Computed values

We ran r2SCAN+rVV10//rev-vdW-DF2 on the reaction Ru(acac)2(CO)2* → Ru(acac)2(CO)* + CO* on Ru(0001) precovered with 1.9 acac per nm² (1.59 nm² cell, acac: acetylacetonate) (remark: the same calculation in rev-vdW-DF2 missed its lab check on clean surfaces' barriers; the saddle has no imaginary mode on a rigid slab) and found that its forward activation barrier from the adsorbed reactant is 0.84 eV.